First-principles data

cubic TaN(100)/ScN(100), coincidence cell 2; r2SCAN+rVV10 (remark: this method failed a lab check: work of separation); work of separation: 2.45 J m⁻²
Pa-3 MgTe2(110) on F-43m GaAs(110); r2SCAN+rVV10 with HSE06 band edges; band offset VBM(film) − VBM(substrate): -0.324 eV; band offset CBM(film) − CBM(substrate): 0.113 eV
HoS(100)/InGaP2(112) [zincblende (110)], coincidence cell 3; r2SCAN+rVV10; minimum distance across the interface d_min: 2.76 Å; interface dipole barrier: -2.50 eV
SiGe(110)/CaF2(110), coincidence cell 2; r2SCAN+rVV10; work of separation: 0.603 J m⁻²; minimum distance across the interface d_min: 1.68 Å; interface dipole barrier: 2.24 eV
NdTe(100)/ferroelectric orthorhombic ZrO2(100); r2SCAN+rVV10; minimum distance across the interface d_min: 2.20 Å; interface dipole barrier: -0.893 eV
Fm-3m Ir(110) on R-3m CuAlO2(01-12); r2SCAN+rVV10 with HSE06 band edges (remark: this method failed a lab check: a barrier's change between two metals on one substrate); n-type Schottky barrier: 1.58 eV; p-type Schottky barrier: 1.92 eV
I4/mcm Mo2B(101) on Ibam V6Si5(011); r2SCAN+rVV10; work of separation: 4.82 J m⁻²; minimum distance across the interface d_min: 2.22 Å; contact potential difference V_CPD: -0.401 eV
Ca2MgNi16 (0001) surface (No. 160); r²SCAN; surface formation energy: 1.8 J m⁻²
molybdenum mononitride (No. 194); r²SCAN; net spin moment: 0.0 Bohr magnetons per atom
YIr2(110)/α-W(110); r2SCAN+rVV10; work of separation: 5.11 J m⁻²; minimum distance across the interface d_min: 2.41 Å; contact potential difference V_CPD: -0.493 eV
HfPdSn(100)/MnO(100) heterojunction; r2SCAN+rVV10 with HSE06 band edges; band offset VBM(film) − VBM(substrate): 1.15 eV; band offset CBM(film) − CBM(substrate): -1.28 eV
La2BiO2(101)/As2Se3(010); r2SCAN+rVV10 (remark: this method failed a lab check: work of separation); work of separation: 0.712 J m⁻²
F-43m YPtSb(110) on Fm-3m CdF2(110); r2SCAN+rVV10 with HSE06 band edges; band offset VBM(film) − VBM(substrate): 5.26 eV; band offset CBM(film) − CBM(substrate): 0.676 eV
β-W(111)/ThO2(111); r2SCAN+rVV10; minimum distance across the interface d_min: 2.03 Å; interface dipole barrier: 1.87 eV
WTeSe/PbI2 van der Waals heterostructure; r2SCAN+rVV10 with HSE06 band edges (remark: this method failed a lab check: barrier for holes); band offset VBM(bottom layer) − VBM(top layer): -1.40 eV
Ti3N (R-3c); r²SCAN; shear modulus G: 88 GPa; Young's modulus: 224 GPa